formula, symmetry, functional, V/N [A^3/atom]
LaPdPt3Al3, P2/m, DFT-PBEsol, 17.4
monoclinic MoCrAs4, Cm, PET-OMat-S (machine-learned potential), 16.4